Calculations on ordered Si0.5Ge0.5O2 [C2221] with revPBE (remark: doubtful: it includes the strain energy of another functional's geometry) yield a formation energy referenced to the P41212 phases of SiO2 and GeO2 of 12.86 meV/atom. Calculations on ordered Si0.75Ge0.25O2 [C2] with HSE06+D3(BJ) (remark: doubtful: it includes the strain energy of another functional's geometry) yield a formation energy referenced to the P41212 phases of SiO2 and GeO2 of 3.958 meV/atom. With PBE+D3, we obtain for ordered Si0.25Ge0.75O2 [C2] (remark: doubtful: it includes the strain energy of another functional's geometry) a formation energy referenced to the P41212 phases of SiO2 and GeO2 of 4.683 meV/atom.